arsenic triselenide, substitutional bromine on the selenium site (Br_{Se}) (3-fold site) in a sheet, 1 in 27 by r²SCAN+D3(BJ)-ATM (remark: doubtful) => electron work function 4.38 eV
In₈Au₃Pd₂ (Cmmm), (010) surface, 13.0 Å film by LDA => electron work function 4.48 eV
InZn₃Ag₃ (P6₃/m), (0001) surface, 11.6 Å film by HSE12s => electron work function 4.47 eV
Pd8ZnIn2 (C2/m), (110) surface, 3.9 Å film by WC => electron work function 4.54 eV
AgHf₆Sb₂ (P6̄2m), (101̄0) surface, 6.7 Å film by PBEsol => electron work function 4.10 eV
Ag₃Au₄Pd (I4/mmm), (100) surface, 4.0 Å film by r²SCAN+SOC (remark: doubtful) => electron work function 4.89 eV
Ni3Sn2 (R-3m), (10-11) surface, 8.8 Å film by PBEsol => electron work function 4.47 eV
Ni₂ScLaSi₂, (11-20) film, about 8 Å thick (on the ordered crystal's own axes), with Lu for the outermost La by r2SCAN => electron work function 4.18 eV
Mn2As, (110) film, about 8 Å thick, with Co for the outermost Mn by optPBE-vdW (remark: doubtful) => electron work function 4.92 eV
WFe2Al (P4/mmm), (110) surface, 4.0 Å film by optB86b-vdW (remark: doubtful) => electron work function 4.79 eV
TiCu4 (Pnma), (100) surface, 4.5 Å film by r2SCAN => electron work function 4.63 eV
PtNbGe (Pnma), (001) surface, 11.2 Å film by HSE06 => electron work function 4.51 eV
ZnCu₂PdY₄, (11-20) film, about 7 Å thick ({110} on the underlying cubic axes), with Li for the outermost Cu by HSE06 (remark: doubtful) => electron work function 3.53 eV
In₂TaTi₃ (P4/mmm), (110) surface, 7.0 Å film by HSE06 => electron work function 4.49 eV
La3Sb2S (P-3m1), (10-10) surface, 11.5 Å film by PBEsol => electron work function 3.19 eV
Cu₄Au₂Pt₃ (C2/m), (100) surface, 8.0 Å film by HSE12s+SOC => electron work function 4.73 eV
ReMoS₄ (C2/m), sheet, 2 layers by GAM => electron work function 5.74 eV
Al₆Ni₅Pt (Cmmm), (010) surface, 12.3 Å film by r2SCAN => electron work function 4.83 eV
SnMg₇ (I4/mmm), (100) surface, 6.7 Å film by PBEsol => electron work function 3.71 eV
RuCo2Ni (P-6m2), (11-20) surface, 7.7 Å film by r2SCAN => electron work function 4.28 eV
In₂AuPd (Fm3̄m), (110) surface, 9.4 Å film by PBEsol => electron work function 4.52 eV
HfNbAg, (100) film, about 8 Å thick by vdW-DF-cx => electron work function 3.31 eV
Ru₆V₅Mg, (001) film, about 13 Å thick ({110} on the underlying cubic axes) by vdW-DF3-opt1 => electron work function 5.04 eV
YMnGe, (001) film, about 14 Å thick (on the ordered crystal's own axes) by HISS (remark: doubtful) => electron work function 2.81 eV